Q: What does HSE06 give for CuInZrSe$_{2}$S [#63]?
A: The theoretical smallest direct gap is 0.58 eV and the theoretical band gap including spin-orbit coupling is 0.57 eV.

Q: What does HSE06 give for ZnZrSn5O13 [C2/m]?
A: The theoretical smallest direct gap is 3.17 eV, the theoretical band gap including spin-orbit coupling is 3.17 eV, the mass per unit volume is 6.47 g/cc and the formation energy with respect to competing phases is 18 meV atom⁻¹.

Q: What does HSE06 give for CaMg$_{2}$Cl$_{6}$ [#162]?
A: The theoretical smallest direct gap is 6.82 eV.

Q: What does HSE06 give for yttrium metaborate [#4]?
A: The theoretical smallest direct gap is 7.01 eV.

Task: estimate the HSE06 result for Bi$_{2}$TiO$_{5}$ [#4].
Answer: theoretical smallest direct gap 3.01 eV and theoretical band gap including spin-orbit coupling 2.58 eV

Task: estimate the HSE06 result for calcium pyroantimonate [#227].
Answer: theoretical smallest direct gap 1.44 eV

Task: estimate the HSE06 result for Cs$_{2}$Cu$_{2}$TiSiO$_{6}$ [#13].
Answer: theoretical smallest direct gap 2.98 eV and theoretical band gap including spin-orbit coupling 2.73 eV

Q: What does HSE06 give for KSiF5 [Cm]?
A: The theoretical smallest direct gap is 7.93 eV.